Calculated properties

DD-PBE0 predicts that a substitutional fluorine impurity (F_O) in an amorphous oxide of Ga and Zn in the atomic ratio 2:1 (3-fold O site, pre-defect distances 1.83/1.94 Å to Ga and 2.09 Å to Zn) (remark: a learned potential made the glass; not checked against measurements; one site in one model) has a Fermi level, counted upwards from the conduction band minimum, at which the ion takes two electrons and parts into a neutral O vacancy and a distant ion (charge +1) of -0.40 eV. r2SCAN meta-GGA predicts that diffusion of interstitial boron in iridium oxide (P4$_2$/mnm) (3D migration, highest saddle point, B with 2 O neighbours, host Ir atoms relaxed off-site) has a partial charge on boron from Bader analysis of 2.18 e and a B Bader volume of 1.9 Å³. HSE06 on r²SCAN geometries predicts that W on Si's site at the C core of the basal 90° Shockley partial in SiC (P63mc) (4H polytype, Burgers vector 1/3⟨1-100⟩, line along ⟨11-20⟩, glide plane (0001), core structure: glide set, with the single-period reconstruction, one defect per 12.3 Å of line) (remark: the same calculation in r2SCAN missed its lab check in Si; the clean core has a lower form, which was corrected for) has a dislocation binding energy for a Fermi level 0.51 eV above the valence band maximum, positive if attractive of 1.47 eV and a dislocation binding energy for a Fermi level 2.61 eV above the valence band maximum, positive if attractive of 2.60 eV. r2SCAN meta-GGA predicts that the recoil ejection of CuH from the surface of pristine Cu(111) after an uptake of 6.1 H atoms nm⁻² (kick along the outward normal to the entire CuH group with the ligands it shares with neighbours, 9 Cu–Cu, 1 Cu–H and 2 H–Cu surface bonds, Cu 0.94 Å beneath the top atom, cell area 0.66 nm², 0 K) has an average net atomic charge (Bader) per Cu atom bonded to it before the recoil is applied of 0.05 e and an average net atomic charge (Bader) per H atom bonded to it before the recoil is applied of -0.27 e. r²SCAN on r²SCAN+rVV10 geometries predicts that an N atom (in C3HCoNO4; bonded to H, O and Co, and to Si of the surface) of reacted Co(CO)3(NO) (turned into C3HCoNO4 (with H from the slab, on Si)) on (2×1)-reconstructed Si(100) surface with one Si–OH and one Si–H per dimer, all Si–OH on the same side of the row (adsorbed at a surface density of 0.85 × 10¹⁴ per cm²) (remark: the surface is metastable, as it has a lower form; other products may be lower; less sure, as electrons probably drifted into a level that the hole pulls down) has a N Bader charge (core-hole state, incl. hole charge) of -0.99 e and a Bader electron gain ΔN of the adsorbate in response to core ionization (overestimates the transferred charge) of 0.27. harmonic transition-state theory on rev-vdW-DF2 gives the reaction Hf(MeCp)2N* + H* → Hf(MeCp)N* + MeCpH* on Hf/N-terminated HfN(100) (MeCpH: 1-methylcyclopentadiene) (remark: this method missed its lab check on barriers; the saddle is only one stage's, and another may be higher; the barrier may be far too high, as the path may not begin at the reactant's lowest pose; DFT didn't follow the whole path) a log10 of the reverse reaction rate per site in s⁻¹ at unit coverages and 300 °C of 4.4. rev-vdW-DF2 gives HBr on Br-precovered Mo(321) (7.2 Br/nm²) (1.11 nm² of surface per periodic cell) (remark: this method missed its lab check on clean surfaces) a surface binding energy of the adsorbate, E$_b$ (negative if bound) of -0.29 eV and a change in adsorbate binding energy from the clean surface (positive = weakened, negative = strengthened) of 0.31 eV. LAK on r²SCAN geometries predicts that a Zn atom (bonded to 4 O; 2.67 Å from the defect) at an O vacancy holding two H (charge +2; as one H on metal and a hydroxyl; the missing O was bonded to 2 In and 1 Zn; nearest metals In at 1.8 Å, Zn at 2.5 Å, Zn at 2.7 Å, In at 2.8 Å and Zn at 3.2 Å) in amorphous phase of In-Ga-Zn-O with 2:1:2 cation stoichiometry (remark: such values missed their lab check; a learned potential made the glass; the structure isn't a minimum in HSE06; includes a lasting rearrangement of the glass) has a C_Q (e²qQ/h) of ⁶⁷Zn of -18.7 MHz. r2SCAN meta-GGA predicts that an O-vacancy defect close to the Al$_2$O$_3$ (amorphous)/ZnO(11$\bar{2}$0) heterointerface (3.8 Å into the ZnO from interface 1, total charge +2, reaction: H in the O vacancy + H on a nearby anion → the vacancy + H2) (remark: one path at one site in one model; only H's modes are counted; not checked against measurements) has a ΔZPE of the forward barrier for H of -0.130 eV, a change in forward barrier height due to zero-point energy, deuterated of -0.092 eV, a ZPE correction to the reverse activation energy (H) of -0.023 eV, a zero-point vibrational energy correction to the reverse activation barrier, deuterium isotope of -0.016 eV, a ZPE correction to the reaction energy (H) of -0.107 eV and a zero-point vibrational energy (ZPVE) correction to the energy of reaction, deuterium case of -0.075 eV. RPBE at r²SCAN's lattice predicts that a hafnium substitutional on aluminum neighboring a silicon substitutional on aluminum (Hf$_{Al}$–Si$_{Al}$) in rhombohedral lanthanum aluminate (charge +2, C1 symmetry, atom: the defect's Si, with 6 O as neighbours) has a highest local vibrational mode (LVM) frequency with only this atom allowed to move of 523 cm⁻¹. DD-r²SCAN + one-dimensional multiphonon theory with HSE06 coupling predicts that a sodium substitutional on indium (Na$_{In}$) in bixbyite indium oxide (indium site having 6 oxygen neighbours, mean distance 2.19 Å, excess of spin-up over spin-down worth 1 μB at charge +1 and 0 μB at charge 0) (remark: the same atoms are lower as another defect; the carrier changes its orbital on the way; the host also self-traps holes; from an extrapolated curve; near or past the s-wave limit, so it only shows fast capture; such values missed their lab check badly, and real capture can be far faster) has a direct non-radiative multiphonon capture cross-section for holes at room temperature, defect initially in charge state 0 of 1.3e-14 cm². GGA-PBEsol predicts that one adsorbed N atom on an Au(100) substrate (remark: not checked against measurements) has an adatom binding energy relative to the free atom (negative = bound) of -2.887 eV. RPBE//r²SCAN+rVV10 predicts that the reaction N(surface) + 1/2 O2(g) → O(surface) + 1/2 N2(g) on initially bare NbN(100) after substitution of 2.6 N/nm² by O (simulation cell with a 0.78 nm² cross-section parallel to the surface) (remark: not checked against measurements; a rebuilt layer, which a real surface needn't reach) has an average ΔE of reaction over the coverage range from zero to the present coverage of -1.98 eV. HSE06 hybrid DFT predicts that the oxygen interstitial (O_i) in the vicinity of the SiO$_2$–4H-SiC(11$\bar{2}$0) interface (1.7 Å into amorphous SiO$_2$ from interface 1, bonded to 1 O + 1 Si at charge 0 and to 2 Si at charge -2) (remark: one site in one model; its rebonding leaves an atom further out short of a bond; its depth differs with its charge; this method missed its lab check) has a Fermi level above the amorphous SiO$_2$ VBM at which charge states -1 and -2 have equal formation energy of 4.20 eV and a trap depth below the conduction band of amorphous SiO$_2$, -1/-2 transition of 3.27 eV. r²SCAN-D4//ωB97X-D3(BJ) gives the gas-phase proton-transfer reaction Ti(OH)Cl$_3$ + H$_2$O → Ti(OH)$_2$Cl$_2$ + HCl (remark: the same calculation in ωB97M-V missed its lab check on activation energies) an activation enthalpy at 298 K relative to the separated reactants on the singlet surface of 21.4 kJ/mol. LAK ΔSCF on r²SCAN geometries gives a Ga atom (with a share of the trapped electrons; neighbours O at 1.87, 1.95 and 1.96 Å; nearest metal In at 3.06 Å; 1.57 Å from the defect) at an O vacancy (charge 0; the missing O was bonded to 3 In and 1 Ga; nearest metals Ga at 1.6 Å, In at 2.1 Å, In at 2.3 Å, In at 2.6 Å and In at 3.2 Å) in a-InGaO (In:Ga = 1:1) (remark: not checked against measurements; a learned potential made the glass) a Ga 2p core-level binding energy shift relative to the Ga average in the defect-free film of -0.82 eV. rev-vdW-DF2 gives Si$_3$H$_8$* → SiH$_3$SiHSiH$_3$* + H* on NiSi$_2$(111), Si-terminated, 7.8 CO nm⁻² precoverage (1.15 nm² of surface per periodic cell) (remark: this method missed its lab check on clean surfaces' barriers; the surface itself rearranges; the layer rearranges into a lower form than its reference; an adsorbed state may be short-lived; the layer has a lower arrangement that the search missed; counts from the reactant's rearranged layer; the top may be too high, as its layer is in a higher form than the reactant's; the layer is metastable) an energy barrier for the surface reaction from the adsorbed initial state of 0.59 eV. r²SCAN+rVV10 predicts that the band of the bend of OH bonded to two Hf (the highest in wavenumber of 4 such; 2 modes per cell) at the reacting site after the step (O)2HfCl2* + H2O → (O)2HfCl(OH)* + HCl (earlier: HfCl4 binds at O-H and loses Cl as HCl, then the grafted group loses Cl as HCl to another O-H) on OH-covered monoclinic HfO$_2$($\bar{1}$11) (2.3 terminal OH nm⁻², 2.3 bridging OH nm⁻²) (cell covering 1.3 square nanometres) (remark: such values missed their lab check in r2SCAN+rVV10; the product may have lower forms) has an ω$_{harm}$ (intensity-weighted mean) of 1076 cm⁻¹ and a harmonic frequency ω of the deuterated analog (D for H) of 780 cm⁻¹. r²SCAN on r²SCAN+rVV10 geometries predicts that a surface Ta atom (bonded to 10 Ta, and to Si of the adsorbate; level with the adsorbate-free surface's top heavy atom) beside the adsorbed product of the step SiH2Cl2 → SiH2Cl* + Cl* on clean Ta(110) surface (adsorbed at a surface density of 0.81 × 10¹⁴ per cm²) (remark: the product may have lower forms) has a ground-state QTAIM charge of Ta of 0.09 e and a Ta Bader charge (core-hole state, incl. hole charge) of -0.65 e. PBEsol on r²SCAN geometries gives sodium diffusion by exchange with a vacancy in tantalum diboride (P6/mmm) (substitutional on the Ta site, paired with V_Ta) (remark: not checked against measurements; a structure wasn't relaxed in its final electronic state; activation energies built on it missed their lab check) a barrier to migration parallel to the (001) plane of 6.90 eV, an upper bound on the migration barrier for three-dimensional diffusion of 9.10 eV and a highest transition-state energy among the impurity hops, referenced to the ground-state impurity–vacancy complex of 3.41 eV. RPBE//r²SCAN+rVV10 predicts that the reaction H2S(g) → SH* + H* (dissociative adsorption) at the two atoms of one dimer (bare Ge and bare Ge) on bare Ge(001)-2×1 surface (cell cross-section 2.56 nm² parallel to the surface) (remark: r2SCAN+rVV10 missed its lab check on barriers) has a forward reaction barrier from the adsorbed state of 0.38 eV, a transition state energy with respect to the isolated reactants of 0.12 eV and an activation energy for the back reaction of 1.14 eV. r²SCAN + one-dimensional multiphonon theory with HSE06 coupling predicts that a molybdenum substitutional on cadmium (Mo$_{Cd}$) in sphalerite-type cadmium telluride (net spin moment: 3 μB for charge +1, 4 μB for charge 0) (remark: from an extrapolated curve; such values missed their lab check badly, and real capture can be far faster) has a direct non-radiative multiphonon capture cross-section for holes at room temperature, defect initially in charge state 0 of 2.5e-18 cm². a mean-field microkinetic model on optB88-vdW//rev-vdW-DF2 (worse than guessing on published processes) gives thermal ALD of Ni on Ni(111) from Ni(tmeda)Cl$_2$, then Zn(C$_2$H$_5$)$_2$ (doses: 10 Pa for 2 s then 100 Pa for 10 s, with 5 s purges, tmeda: tetramethylethylenediamine) (remark: this model missed its lab check; the model has no sink for the precursor's carbon, so any that stays limits growth; no growth of Ni, with solid C favoured; that may be false, as this functional puts deposition too far uphill) a net Ni gain per ALD cycle at a substrate temperature of 200 °C of 0.077 atoms/nm². r²SCAN+rVV10 predicts that HfO$_2$:Ti (Pca2₁, Ti on 12.5% of cation sites) ((001) thin film, in-plane biaxial strain -2%, one Hf$_{28}$Ti$_4$O$_{64}$ quasirandom supercell, homogeneous ferroelectric switching along the polar/spacer layer-exchange path) has an average volume per cation in the transition-state structure of 31.67 Å³ and a calculated band gap (at the transition state) of 3.41 eV. PBE0-D3(BJ)//ωB97X-D3(BJ) predicts that the gas-phase abstraction Cu(hfac)(cod) + H → Cu(cyclo[CH2CH2CHCHCH2CHCHCH])(hfac) + H2 (cod: 1,5-cyclooctadiene, hfac: hexafluoroacetylacetonate) (remark: the same calculation in ωB97M-V missed its lab check on activation energies) has a ΔH‡ (298 K, doublet path, vs. separated reactants) of 2.4 kJ/mol. r2SCAN meta-GGA predicts that a free-standing 1.9 nm thick (10-10) film of Pt2Al3 (P-3m1) (16 atomic layers, both faces Al-terminated) has a N(E$_F$) of 0.160 states/(eV atom). optB88-vdW//rev-vdW-DF2 predicts that TiCpCl3 adsorbed on Al-terminated γ-TiAl(110) precovered with 5.8 C2H5 per nm² (1.37 nm² of surface per periodic cell) (remark: the same calculation in rev-vdW-DF2 missed its lab check on clean surfaces; the surface itself rearranges; may include a further rebuilding of the surface) has a surface binding energy of the adsorbate, E$_b$ (negative if bound) of -0.78 eV. HSE06 ΔSCF on r²SCAN geometries gives an In atom (neighbours O at 2.03, 2.06, 2.12, 2.23 and 2.40 Å; nearest metal In at 3.27 Å; 2.74 Å from the defect) at interstitial H (charge +1; as a hydroxyl; nearest metals In at 2.5 Å, In at 2.6 Å, In at 2.7 Å, In at 2.8 Å and In at 3.2 Å) in amorphous In-Zn oxide (In:Zn = 5:1) (remark: not checked against measurements; a learned potential made the glass; without the cell's charged background, about 0.2 eV higher per unit of positive charge) an In 3d core-level binding energy shift relative to the In average in the defect-free film of 0.44 eV. r2SCAN meta-GGA gives Hf$_{0.25}$Zr$_{0.75}$O$_2$ (polar orthorhombic Pca2₁) doped with Ba on 3.12% of the cation sublattice and charge-balanced by vacancies on 1.56% of O sites (cell and ions relaxed to zero stress, single Zr$_{24}$Hf$_7$BaO$_{63}$ SQS cell, single-domain state, 1 along the long axis, 3 along P measured from the fluorite phase) (remark: not checked against measurements) a d$_{33}$ of -1.7 pm/V, a d$_{31}$ of -3.9 pm/V, a d$_{32}$ of -3.6 pm/V, a d$_{15}$ of -4.2 pm/V, a d$_{24}$ of 7.3 pm/V and a d$_{33,f}$ with in-plane substrate clamping, along c of -3.89 pm/V. r2SCAN meta-GGA gives molecular O$_2$ trapped interstitially in an amorphous In/Ga/Zn oxide, In:Ga:Zn = 1:4:1 (charge -1, as a superoxide ion, with O bonded to Ga at 2.17 Å, In at 2.32 Å, and O bonded to Ga at 2.29 Å) (remark: a learned potential made the glass) a bond distance R_O–O of 1.310 Å, a highest harmonic vibrational frequency of the defect atoms (host fixed) of 1221 cm⁻¹ and an average Bader charge of those O atoms of -0.40 e. HISS gives Be on Ga's site next to a vacancy of O in beta-Ga2O3 (C2/m) (on the Ga site with 6 O neighbours at a mean 2.00 Å and the O site with 3 Ga neighbours at a mean 1.87 Å, net spin 1 μB at charge 0 and 0 μB at charge -1, in a metastable form at charge 0) (remark: one charge is never the lowest (negative U)) a mass-weighted displacement ΔQ between charge states 0 and -1 of 3.32 amu^½ Å and a largest shift in atomic position between the relaxed 0 and -1 charge states of 0.25 Å. r²SCAN-D4/SMD//B3LYP-D4 predicts that the Si-Si bond of SiHF-Si on an edge of an H-terminated ten-atom silicon cluster (a (100) surface model), oxidized by H$_2$O$_2$ in the presence of HCl in water (+3 explicit H2O, [preassociated etchant] = 1 M, one-step oxidation) (remark: this method missed its lab check) has a ΔG‡(25 °C, largest rise from reactants or any earlier minimum) of 55.5 kJ/mol and a log10 of the Eyring rate constant per bond (s⁻¹) at 25 °C and 1 M preassociated etchant of 3.1.